TlSbS3 (space group Cmc21) / rVV10 / lowest q = 0 optical phonon frequency ν_opt (minus sign if imaginary): 25.28 cm^-1